First-principles data

When a sheet of monoclinic NiPS3 (#12) (layer count 1) is calculated with PBE+D3(BJ) (remark: not the ground state), the highest spin magnetic moment among all atomic sites is 1.240 μ_B.

When a sheet of NiClI (R3m) (2 layers) is calculated with LDA+U, the highest spin magnetic moment among all atomic sites is 1.479 μ_B.

We ran DFT (PBEsol) on orthorhombic ordered Na0.5Li0.5MnS2 (#25) (remark: not the ground state) and found that its highest spin magnetic moment among all atomic sites is 3.391 μ_B.

When O substituting for C in Fe4C (Pm-3m) (25% O) is calculated with DFT (LDA), the highest spin magnetic moment among all atomic sites is 2.742 μ_B.

We ran DFT (PBEsol) on a neutral Ga vacancy (site 1 of 3) in InGa3Al2N6 (Pm) (24-atom cell) and found that its highest spin magnetic moment among all atomic sites is 0.471 μ_B.

We ran hybrid DFT (HSE06) on orthorhombic WVS4 (#38) (biaxially strained by -3% in the (10-10) plane) and found that its highest spin magnetic moment among all atomic sites is 0.933 μ_B.

When a (110) film of CdO (t ≈ 9 Å, outermost Cd atoms replaced with Cu) is calculated with DFT (r2SCAN), the highest spin magnetic moment among all atomic sites is 0.582 μ_B.

When MoSn2S6 (C2/m) is calculated with HSE03, the highest spin magnetic moment among all atomic sites is 1.691 μ_B.

When a neutral Al vacancy in ScAlN2 (Cmmm) (under +1.6% of biaxial strain in the (110) plane ({100} on the underlying cubic axes), 32-atom cell) is calculated with r2SCAN+rVV10, the highest spin magnetic moment among all atomic sites is 0.071 μ_B.

Experiment gives LaCrO3 (Pnma) an ordered moment of 2.45 μB (for Cr, 4.2 K). We ran revPBE on rhombohedral LaCrO3 (#167) and found that its highest spin magnetic moment among all atomic sites is 2.185 μ_B.

We ran DFT (PBEsol) on a neutral vacancy on the W sublattice in monoclinic ZnWO4 (#13) (24 atoms/cell) (remark: doubtful) and found that its highest spin magnetic moment among all atomic sites is 0.753 μ_B.

When a sheet of orthorhombic CuSiO3 (#51) (2-layer-thick film) is calculated with DFT (LDA) (remark: not the ground state), the highest spin magnetic moment among all atomic sites is 0.000 μ_B.